Q: What does DD-PBE0 give for interstitial oxygen in amorphous InGaZnO₄ quenched at 3 K/ps (site with a peroxo group for q = 0, binding Zn (2.05 Å) and two In (2.24, 2.26 Å) through one O, and two In (2.13, 2.17 Å) through the other) (remark: a learned potential made the glass; not checked against measurements, and a related check on crystals missed; a single hole may be bound too weakly; one site in one model; includes a lasting rearrangement of the glass)?
A: The E_CBM - E(0/-) is 0.80 eV, the E_CBM - E(-/2-) is 1.88 eV, the acceptor ionization energy (0/-) is 2.80 eV and the E(-/2-) - E_VBM is 1.71 eV.

Q: What does DD-PBE0 give for a-InGaZnO (In:Ga:Zn = 2:3:1) with one O atom replaced by N (O site originally coordinated by Ga (1.98 Å) and three In (2.14, 2.20 and 2.28 Å)) (remark: a learned potential made the glass; not checked against measurements, and a related check on crystals missed; one site in one model)?
A: The E_CBM - E(+/-) is 1.26 eV and the E(+/-) - E_VBM is 2.22 eV.

Task: estimate the HSE06 (relaxed in HSE06) result for H interstitial in amorphous In-Zn-O (In:Zn = 2:1) (168-atom supercell, sample 7) (remark: a learned potential made the glass; not checked against measurements; the RPA puts such levels lower in energy).
Answer: E_CBM − ε(+1/-1) for the lowest-energy site at each q (hydride only at q = -1) -1.05 eV and (+1/-1) charge transition level below the conduction band minimum, between the most stable site of each charge state -0.83 eV